Simulation summary

crystal	case	functional	remark	log10 of the defect's own diffusion coefficient in cm²/s at 300 °C (along [010])	log10 of the surface mass-transport diffusivity δD in cm³/s at 100 °C (along [010], stoichiometric crystal)	log10 of the surface mass-transport diffusivity δD in cm³/s at 300 °C (along [010], stoichiometric crystal)	log10 of the surface mass-transport diffusivity δD in cm³/s at 400 °C (along [010], stoichiometric crystal)
W vacancies on Si-terminated WSi$_{2}$(101) (C11b)	ideal cut, lowest-energy termination	r2SCAN + transition-state theory with r2SCAN vibrations	this method missed its lab check on pure metals' adatoms; its lowest form is Si vacancy plus Si on W's site; a lower path may exist; a lower form of the defect may exist; may depend on the cell's size; may not be converged with the cell's size; uses lower magnetic states in which it wasn't relaxed; this ideal face wouldn't be stable in equilibrium	-27.2	-63.7	-44.0	-38.5